Q: What does HSE give for Au on Si's site in alpha-quartz SiO2 [P3221] (charge 0, spin 1/2, about C1 symmetry, nucleus: O with 1 Si at 1.65 Å and 1 Au at 1.88 Å, with the most spin)?
A: The Fermi contact hyperfine coupling a_iso of ¹⁷O is -13.3 MHz, the b(¹⁷O) in A∥ = a + 2b is -58.4 MHz, the net spin within the atom's Voronoi cell is 0.330 electrons, the integrated s spin density inside the atomic PAW sphere is 0.004 electrons and the integrated p spin density inside the atomic PAW sphere is 0.283 electrons.

Task: estimate the one-shot HSE06 on r2SCAN+rVV10 orbitals and geometries result for an unsupported 6-cation-layer (001) slab cleaved from ferroelectric o-Hf0.5Zr0.5O2 (Pca21) (polar axis c, Hf and Zr in alternate planes, 1×2 cell, with 2 × (OH⁻ added on the positive face and H⁺ added on the negative face), doped with 1 Si for Hf per 53 Å² cell, dopants in the outermost cation layer at the polarization's positive face) (remark: not checked against measurements; sensitive to the arrangement of H; the k-mesh can miss a band edge).
Answer: ionization potential E_vac − E_VBM at the positively polarized surface 7.47 eV, ionisation energy at the polarisation's negative face 6.66 eV, χ (P⁺ surface) 2.12 eV, electron affinity (EA) on the face with negative polarisation charge 1.31 eV and computed bandgap energy (counting any surface states) 5.35 eV

Q: What does transition-state theory on rev-vdW-DF2//r2SCAN+rVV10 (no better than guessing on published processes) give for the initial uptake of (1,3-cyclohexadiene)(p-cymene)ruthenium with no inhibitor on bare Ru(0001) versus methylated amorphous SiO2 (a model of SiOCH), with 2.8 Si-CH3 and 1.4 OH per nm² (precursor at 10 Pa) (remark: this method missed its lab check on sticking probabilities; first steps on ideal surfaces, not a film's selectivity; one patch of a glass that a learned potential made; the limits are for a further step that takes 1 s or no time; the slab may have a lower form; this approach missed its lab check on selectivity; uptake on Ru(0001) may be too high; uptake on SiOCH may be too low)?
A: The lower limit of log10 of the uptake-rate ratio Ru(0001)/SiOCH at 150 °C is 9.8, the lower limit of log10 of the uptake-rate ratio Ru(0001)/SiOCH at 250 °C is 9.3, the lower limit of log10 of the uptake-rate ratio Ru(0001)/SiOCH at 350 °C is 9.0, the upper estimate of log10 of the uptake rate on Ru(0001) relative to SiOCH at 150 °C is 16.1, the upper estimate of log10 of the uptake rate on Ru(0001) relative to SiOCH at 250 °C is 16.9 and the upper estimate of log10 of the uptake rate on Ru(0001) relative to SiOCH at 350 °C is 17.4.

Task: estimate the r²SCAN result for an In atom (bonded to 5 O; to 6 O without the defect; 3.89 Å from the defect) at an O vacancy (charge 0; the missing O was bonded to 4 In; nearest metals In at 1.7 Å, In at 2.1 Å, In at 2.5 Å, In at 2.6 Å and Ga at 3.8 Å) in amorphous In-Ga oxide (In:Ga = 1:1) (remark: not checked against measurements; a learned potential made the glass; includes a lasting rearrangement of the glass; with the core hole its sign may differ).
Answer: In 1s BE shift (initial state only) vs. mean In BE of the defect-free film 0.07 eV and initial-state In 1s core-level shift (CLS) from the same atom's binding energy in the pristine structure -0.30 eV

Q: What does r2SCAN+rVV10 give for the 6-cation-layer rutile (P42/mnm) TiO2(101) slab in vacuum (3 adsorbed H2O per face in a 2×1 cell (50 Å²)) (remark: not checked against measurements; sensitive to the arrangement of H)?
A: The absolute vacuum-level difference between the two surfaces is 0.08 eV and the ionisation energy change ΔIE from the bare film (bulk band-edge reference, two-face average) is -0.68 eV.

Task: estimate the GGA-PBEsol result for NiYGe3 [Cmmm] (crystal structure from r2SCAN, cell edges a, c, b in order of increasing length).
Answer: Fermi velocity averaged over the Fermi surface 6.93 ×10⁵ m/s

Task: estimate the HSE06 on r2SCAN geometries result for an O atom (bonded to 1 Ga and 2 Zn; 2.92 Å from the defect) at an O vacancy (charge 0; the missing O was bonded to 1 Ga and 3 Zn; nearest metals Zn at 1.4 Å, Zn at 1.6 Å, Zn at 2.0 Å, Ga at 2.5 Å and Zn at 2.9 Å) in amorphous In-Ga-Zn oxide (In:Ga:Zn = 1:3:6) (remark: such values missed their lab check; a learned potential made the glass).
Answer: ¹⁷O quadrupolar coupling constant C_Q 5.67 MHz

Task: estimate the r²SCAN result for Rh on Hf's site in monoclinic HfO2 [P21/c] (charge -1, atom: O with 3 Hf at 2.14 to 2.26 Å and 1 Rh at 2.23 Å, 2.2 Å from the defect).
Answer: QTAIM atomic charge of O in the ground state -1.28 e and change in O Bader charge relative to the perfect crystal 0.07 e

Task: estimate the HSE06 on r2SCAN geometries result for an O atom (bonded to 2 In and 2 Ga at 1.89 to 2.35 Å) in amorphous In-Ga oxide (In:Ga = 3:1) (defect-free, quenched sample 2) (remark: such values missed their lab check; a learned potential made the glass).
Answer: ¹⁷O quadrupolar coupling constant C_Q 3.91 MHz

Q: What does optB88-vdW//rev-vdW-DF2 give for the reaction Rh(CH2CHCH2)* → Rh(CH2CHCH)* + H* on Rh(111) (remark: the same calculation in rev-vdW-DF2 missed its lab check)?
A: The barrier height from the adsorbed reactant to the transition state is 0.71 eV.

Task: estimate the GGA-PBEsol result for perovskite SrTiO3 with 1 Mg for Ti and 2 La for Sr in 8 formula units (lowest arrangement found, stress-free, space group P1, pseudocubic axes a ≤ b ≤ c, single domain at 0 K and fixed strain) (remark: the same calculation in r2SCAN+rVV10 missed its lab check; functionals disagree on how polar it is; the cell is polar, so this may be a frozen ferroelectric's response; omits the quantum motion that keeps real SrTiO3 non-polar).
Answer: mean static dielectric constant ε0 136, total (electronic + ionic) dielectric constant along a 124, zero-frequency dielectric constant for E ∥ b 171 and εc(0) 112

Q: What does rev-vdW-DF2 give for the reaction SiH2Cl2* → SiHCl2* + H* on Ni/Si-terminated NiSi(111) precovered with 1.9 acac per nm² (1.54 nm² cell, acac: acetylacetonate)?
A: The silicon-hydrogen distance in the activated complex (bond being broken) is 2.10 angstrom, the magnitude of the imaginary frequency at the transition state in the rigid-slab approximation is 270 1/cm, the net adsorbate charge at the transition state from Bader analysis is -0.25 e and the change in forward activation energy on including zero-point energy is -0.03 eV.

Task: estimate the r2SCAN + T-matrix and Boltzmann transport result for Ca_{Si} in 3C-silicon carbide [F-43m] (defect density 1e20 cm-3, +1 charge state, 3 unpaired spins, 300 K, BTE-RTA, electron-phonon scattering not included) (remark: this method missed its lab check on dopants that give free carriers; the defect's scattering is probably a little low; leaves out scattering by the defect's spin or reorientation; may not be converged in the phonon mesh).
Answer: 50% accumulation frequency of the lattice thermal conductivity 5.4 THz and phonon MFP at 50% thermal conductivity accumulation 190 nm

Task: estimate the PBEsol on HSE06 geometries result for Ta_{i} in beta-silicon nitride (charge 0, spin 1/2, about S6 symmetry, nucleus: Si with 4 N at 1.74 to 1.76 Å, 2.76 Å from the atom with the most spin, mean of 6 alike).
Answer: net spin within the atom's Voronoi cell 0.001 electrons

Task: estimate the rev-vdW-DF2 result for CH3CH(CH3)NCHCNC(CH2)CH3* on the Ni-terminated δ-Ni2Si(100) surface (axes b < a < c).
Answer: minimum adsorbate–surface C–Ni distance 1.86 angstrom, minimum adsorbate–surface N–Ni distance 1.97 angstrom, largest C-C bond length inside the adsorbate 1.53 angstrom and maximum C–N bond distance in the adsorbate 1.50 angstrom

Q: What does RPBE//rev-vdW-DF2 give for Ir3Si5 [P21/c] (remark: not checked against measurements)?
A: The ΔGf(200 °C), harmonic approximation is -0.595 eV/atom, the ΔGf(300 °C), harmonic approximation is -0.594 eV/atom and the ΔGf(400 °C), harmonic approximation is -0.592 eV/atom.